First-principles data

formula	case	method	remark	result
gaseous RuO(OH)2	name: dihydroxooxoruthenium	CCSD(T)//ωB97X-D3(BJ)	not checked against measurements; a ground state's spin is unsure; spin-contaminated	IP_vert 9.40 eV
gaseous Si(O)HBr	name: bromohydridooxosilicon	ωB97M-V//ωB97X-D3(BJ)	-	IP_vert 10.93 eV
gaseous Nb(SiH3)F4	name: tetrafluoro(silyl)niobium	B2GP-PLYP-D3(BJ)//ωB97X-D3(BJ)	not checked against measurements	IP_vert 10.29 eV; ionization energy (adiabatic, cation rearranged) 7.85 eV; vertical electron affinity EA_v 1.19 eV; EA_ad 2.05 eV; vertical detachment energy of the anion 2.66 eV
gaseous MoO2Cl2(py)	name: dichlorodioxo(pyridine)molybdenum	r2SCAN-D4//ωB97X-D3(BJ)	not checked against measurements	IP_vert 9.74 eV; ionization energy (adiabatic, cation rearranged) 9.35 eV; vertical electron affinity EA_v 1.61 eV; EA_ad 2.09 eV; vertical detachment energy of the anion 2.34 eV
gaseous [InH3]2	name: indium trihydride dimer	PBE0-D3(BJ)//ωB97X-D3(BJ)	not checked against measurements	IP_vert 10.20 eV; adiabatic IE to a weakly bound cationic complex of fragments 7.78 eV; electron affinity (adiabatic, anion rearranged) 0.96 eV; vertical detachment energy of the rearranged anion 3.09 eV
gaseous NbI2	name: niobium diiodide	r2SCAN-D4//ωB97X-D3(BJ)	not checked against measurements	IP_vert 8.00 eV; adiabatic IE 7.55 eV; EA_ad 1.99 eV
gaseous C2H5	name: ethyl radical	r2SCAN-D4//ωB97X-D3(BJ)	not checked against measurements	IP_vert 8.68 eV
gaseous CH2F	name: fluoromethyl radical	r2SCAN-D4//ωB97X-D3(BJ)	not checked against measurements	IP_vert 9.71 eV; vertical detachment energy of the anion 0.78 eV
gaseous RuCl2(CO)3	name: tricarbonyldichlororuthenium	B2GP-PLYP-D3(BJ)//ωB97X-D3(BJ)	not checked against measurements	IP_vert 9.66 eV; adiabatic IE 9.44 eV; vertical electron affinity EA_v 2.40 eV; EA_ad 2.90 eV; vertical detachment energy of the anion 3.35 eV
gaseous ICN	name: cyanogen iodide	ωB97M-V//ωB97X-D3(BJ)	-	IP_vert 10.77 eV; adiabatic IE 10.74 eV
gaseous GaH2(NHMe)	name: dihydrido(methylamido)gallium	PBE0-D3(BJ)//ωB97X-D3(BJ)	-	IP_vert 8.78 eV
gaseous ZrH4	name: zirconium tetrahydride	B2GP-PLYP-D3(BJ)//ωB97X-D3(BJ)	not checked against measurements	IP_vert 10.98 eV; ionization energy (adiabatic, cation rearranged) 8.27 eV; vertical electron affinity EA_v 0.57 eV; EA_ad 0.87 eV; vertical detachment energy of the anion 1.07 eV
gaseous Ni(CO)2(py)	name: dicarbonyl(pyridine)nickel	r2SCAN-D4//ωB97X-D3(BJ)	not checked against measurements; the double hybrid and the other functionals disagree	IP_vert 7.36 eV; adiabatic IE 6.97 eV
gaseous MoO2Cl2(OH2)	name: aquadichlorodioxomolybdenum	PBE0-D3(BJ)//ωB97X-D3(BJ)	not checked against measurements	IP_vert 11.24 eV; adiabatic IE 10.29 eV; vertical electron affinity EA_v 1.28 eV; adiabatic electron affinity (anion is a weakly bound complex of fragments) 2.71 eV; vertical electron detachment energy of the weakly bound anionic fragment complex 3.48 eV
gaseous AsClBr	name: bromochloroarsenic	CCSD(T)//ωB97X-D3(BJ)	not checked against measurements	IP_vert 8.57 eV; adiabatic IE 8.49 eV; vertical electron affinity EA_v 1.64 eV
gaseous Al(NH2)2	name: diamidoaluminium	PBE0-D3(BJ)//ωB97X-D3(BJ)	not checked against measurements	IP_vert 7.82 eV; adiabatic IE 6.71 eV; vertical electron affinity EA_v 0.65 eV; EA_ad 0.94 eV; vertical detachment energy of the anion 1.23 eV
gaseous Co(CO)(NO)(PH3)	name: carbonyl(nitrosyl)(phosphine)cobalt	r2SCAN-D4//ωB97X-D3(BJ)	not checked against measurements; not a one-electron transition, so may not be a spectrum's first strong band	IP_vert 7.39 eV
gaseous MoCpMe	name: (cyclopentadienyl)(methyl)molybdenum	PBE0-D3(BJ)//ωB97X-D3(BJ)	not checked against measurements	IP_vert 6.27 eV; adiabatic IE 6.06 eV; vertical electron affinity EA_v 0.31 eV; EA_ad 0.36 eV; vertical detachment energy of the anion 0.64 eV
gaseous TiO(OH)	name: hydroxooxotitanium	PBE0-D3(BJ)//ωB97X-D3(BJ)	not checked against measurements	IP_vert 7.86 eV; adiabatic IE 7.15 eV; vertical electron affinity EA_v 1.06 eV
gaseous AsCl2	name: arsenic dichloride	CCSD(T)//ωB97X-D3(BJ)	not checked against measurements	IP_vert 8.71 eV; adiabatic IE 8.61 eV; vertical electron affinity EA_v 1.55 eV
gaseous Ge(iPr)Cl3	name: trichloro(isopropyl)germane	ωB97M-V//ωB97X-D3(BJ)	not checked against measurements	IP_vert 10.65 eV; adiabatic IE 9.73 eV; EA_ad 1.25 eV; vertical detachment energy of the anion 3.04 eV
gaseous Ge(SiH3)2	name: bis(silyl)germanium	PBE0-D3(BJ)//ωB97X-D3(BJ)	-	IP_vert 8.49 eV
gaseous GeMe2(CF3)	name: dimethyl(trifluoromethyl)germanium	r2SCAN-D4//ωB97X-D3(BJ)	not checked against measurements	IP_vert 8.30 eV; adiabatic IE 7.30 eV; vertical electron affinity EA_v 1.14 eV; EA_ad 1.95 eV; vertical detachment energy of the anion 2.51 eV
gaseous Ir(O2CH)	name: (formato)iridium	PBE0-D3(BJ)//ωB97X-D3(BJ)	not checked against measurements; a ground state's spin is unsure	IP_vert 8.57 eV; adiabatic IE 8.04 eV; vertical electron affinity EA_v 1.40 eV; electron affinity (adiabatic, anion rearranged) 2.01 eV; vertical detachment energy of the rearranged anion 2.30 eV
gaseous MoCp2(OH)	name: bis(cyclopentadienyl)(hydroxo)molybdenum	B2GP-PLYP-D3(BJ)//ωB97X-D3(BJ)	not checked against measurements	IP_vert 5.57 eV; adiabatic IE 5.45 eV; EA_ad 0.87 eV; vertical detachment energy of the anion 1.14 eV
gaseous ZnCl2(C2H4)	name: dichloro(ethylene)zinc	PBE0-D3(BJ)//ωB97X-D3(BJ)	not checked against measurements	IP_vert 10.37 eV; vertical electron affinity EA_v 0.30 eV; EA_ad 1.39 eV; vertical detachment energy of the anion 2.49 eV
gaseous W(OH)4	name: tetrahydroxotungsten	B2GP-PLYP-D3(BJ)//ωB97X-D3(BJ)	not checked against measurements	IP_vert 7.21 eV; adiabatic IE 6.57 eV; EA_ad 0.71 eV; vertical detachment energy of the anion 1.41 eV
gaseous InCl(PH3)	name: chloro(phosphine)indium	CCSD(T)//ωB97X-D3(BJ)	not checked against measurements	IP_vert 9.00 eV; adiabatic IE 8.37 eV; vertical electron affinity EA_v 0.26 eV; EA_ad 0.37 eV; vertical detachment energy of the anion 0.48 eV
gaseous Si(CF3)	name: (trifluoromethyl)silicon	CCSD(T)//ωB97X-D3(BJ)	not checked against measurements	IP_vert 8.48 eV; ionization energy (adiabatic, cation rearranged) 6.58 eV; vertical electron affinity EA_v 1.72 eV; vertical detachment energy of the anion 1.99 eV
gaseous Zn(NHtBu)	name: (tert-butylamido)zinc	CCSD(T)//ωB97X-D3(BJ)	not checked against measurements; spin-contaminated	IP_vert 7.61 eV
gaseous SiF2(OH)2	name: difluorodihydroxysilane	B2GP-PLYP-D3(BJ)//ωB97X-D3(BJ)	not checked against measurements	IP_vert 13.13 eV; adiabatic IE 12.04 eV
gaseous HfI2	name: hafnium diiodide	PBE0-D3(BJ)//ωB97X-D3(BJ)	not checked against measurements	IP_vert 7.62 eV; adiabatic IE 7.12 eV; EA_ad 1.43 eV